compound & case & method & remark & log10 of the rate of crossing the barrier in s⁻¹ (from the gas at 1 Torr, per free site, 400 °C) & log10 of the rate of crossing the barrier in s⁻¹ (from the gas at 1 Torr, per free site, 600 °C) & log10 of the rate of crossing the barrier in s⁻¹ (from the gas at 1 Torr, per free site, 800 °C) & log10 of the rate of crossing the barrier in s⁻¹ (from the gas at 1 Torr, per free site, 1000 °C) \\
\hline
H-terminated Si(110) except at the reaction site & reaction Si2H6(g) → Si2H5* + H* (dissociative adsorption) at two top atoms that face each other across a trough (bare Si and bare Si), 1.25 nm² cell & transition-state theory on RPBE//r2SCAN+rVV10 & r2SCAN+rVV10 missed its lab check on barriers; a barrierless path may exist & -0.9 & 0.0 & 0.6 & 1.0 \\